First-principles data

| formula | space group | case | theory | remark | surface energy per unit area [J m-2] |
|---|---|---|---|---|---|
| tetragonal YPtAu₂(100) slab | I4/mmm | 8.1 Å film | r2SCAN | - | 1.4 |
| orthorhombic VNb₂TaO₈(010) slab | Imm2 | 10.2 Å film | MACE-MPA-0 (machine-learned potential) | not the ground state | 0.5 |
| rhombohedral Mg₂SeTe(11-20) slab | R-3m | 10.0 Å film | LDA | doubtful: it includes the strain energy of another functional's geometry | 0.7 |
| tetragonal Sc₅Ni₄Zn(110) slab | P4/mmm | 8.9 Å film | r2SCAN | - | 1.4 |
| tetragonal Rb₄GaI₅(100) slab | I4 | 5.6 Å film | PBEsol | - | 0.1 |
| hexagonal BaPtZn(11-20) slab | P6₃/mmc | 6.6 Å film | PBEsol | - | 0.8 |
| rhombohedral Ti₂Ni₂Zn₃(0001) slab | R-3m | 12.4 Å film | vdW-DF2 | doubtful: it includes the strain energy of another functional's geometry | 0.6 |
| orthorhombic Ba₂CaF₆(010) slab | Immm | 5.9 Å film | PET-MAD-S 1.6 (machine-learned potential) | - | 0.7 |
| V2GaC | P63/mmc | (10-10) surface, 10.0 Å film | r2SCAN | - | 3.1 |
| monoclinic Cu₂ZrS₃(001) slab | C2/m | 19.2 Å film | PBEsol | - | 0.5 |
| tetragonal Zr₂Ni₂Ag(101) slab | P4/mbm | 8.9 Å film | LDA | doubtful: it includes the strain energy of another functional's geometry | 2.2 |
| monoclinic Ta₅Co(100) slab | C2/m | 19.2 Å film | HSE06 | doubtful: it includes the strain energy of another functional's geometry | 3.2 |